Simulation summary

Q: What does ωB97X-D3(BJ) give for the transition state of the gas-phase oxidative addition NiCl2 + N2H4 → Ni(NH2)2Cl2 (triplet path, step 2 of 2) (remark: spin-contaminated)?
A: The interatomic distance for the N–N bond that undergoes cleavage is 2.49 Å, the Mayer bond order of the N-N bond cleaved in the reaction is 0.11, the Ni–N distance for the shorter bond formed in the reaction is 1.96 Å, the Ni-N Mayer index, shorter of the reaction's new bonds is 0.52, the Ni–N distance for the longer bond formed in the reaction is 2.02 Å and the MBO of the longer Ni–N bond formed by the reaction is 0.45.